{"compound": "Ba2AuAs", "space_group": "#225", "method": "DFT-r2SCAN", "remark": "without LO-TO splitting", "highest-frequency Γ mode without LO–TO splitting [1/cm]": 103}
{"compound": "Pb2GaNbO6", "space_group": "#87", "method": "DFT-r2SCAN", "remark": "without LO-TO splitting", "highest-frequency Γ mode without LO–TO splitting [1/cm]": 807}